First-principles data

1. adsorbate-free Y2O3(111) in the bixbyite structure, surface Y atom (bonded to 5 O, and to O of the adsorbate; 1.0 Å below the adsorbate-free surface's top heavy atom; one of 3 alike) beside reacted HCOOH (split into CHO2 (on Y) and H (on O)), coverage 0.52 per nm²: HSE06 ΔSCF on r2SCAN+rVV10 geometries (remark: its lab check passed, but had no case like this; its calibration, in a metal, may not carry over; other products may be lower; less sure for a transition metal in a compound) Y 3d5/2 binding energy (referenced to the vacuum level of the adsorbate-free surface, calibrated to one measured line) 161.19 eV